When the reaction La-O-H* + SiH(NMe2)3 → La-O-SiH(NMe2)2* + HNMe2 (next cycle's ligand exchange; following O-H* + LaCp3 → O-La(C5H5)2* + CpH and then O-La(C5H5)2* + H2O → O-La(C5H5)(OH)* + CpH and then O-La(C5H5)(OH)* + H2O → O-La(OH)2* + CpH; the grafted La is bonded to two O and two OH of the surface) on α-cristobalite SiO2(101) surface with 4.9 single silanol groups/nm² (slab area 1.63 nm² per cell) is calculated with r²SCAN+rVV10 (remark: this method missed its lab check on barriers; a higher saddle may lie on the way; the reference surface relaxed to a lower form; the starting fragment isn't quite the equation's), the activation barrier (from the adsorbed state) is 0.55 eV and the transition-state energy (relative to the separated reactants) is -0.90 eV.